| Crystal | Space group | Case | Method | Computed energy band gap [eV] |
|---|---|---|---|---|
| SbSeO | I4/mmm | - | HSE06 | 0.5 |
| AlB3N4 | P-4m2 | under uniaxial strain of +1.5% in the [110] direction | HSE06 | 4.7 |